Compound; System; Functional; Remark; Average ΔE of reaction over the coverage range from zero to the present coverage [eV]; Interval-averaged reaction energy (coverage from 4.7/nm² to the current coverage) [eV]
H-terminated Ge(100)-(2×1), one H per dimer atom, after substituting F for 6.3 H per nm²; reaction H(surface) + HF(g) → F(surface) + H2(g), 1.28 nm² supercell; RPBE//r²SCAN+rVV10; r2SCAN+rVV10 missed its lab check on metals; -0.20; -0.09